First-principles data

## barium magnesium iridium oxide (BaMgIrO<sub>6</sub>) [P312, no. 149]
DFT-r2SCAN results
electron effective mass: 6.10 m_e

## niobium(IV) pyrophosphate [Pca2<sub>1</sub>, no. 29]
DFT-r2SCAN results
electron effective mass: 2.80 m_e

## Na<sub>3</sub>B<sub>5</sub>O<sub>9</sub>·H<sub>2</sub>O [Pca2<sub>1</sub>, no. 29]
DFT-r2SCAN results
electron effective mass: 0.58 m_e

## Hg<sub>3</sub>TeO<sub>6</sub> [Ia-3, no. 206]
DFT-r2SCAN results
electron effective mass: 0.65 m_e